Ti30Mg28Zr23N19 glass was studied in DFT (r2SCAN) (remark: a learned potential made the glass; some cells are partly ordered; not converged), where its Seebeck coefficient S at 300 K equals 3.7 μV K⁻¹.